First-principles data

compound & space group & functional & DOS within ~0.4 eV of E_F [states/eV per atom] \\
\hline
Cu2Se4V & P-42m & r2SCAN+D3(BJ) & 0.634 \\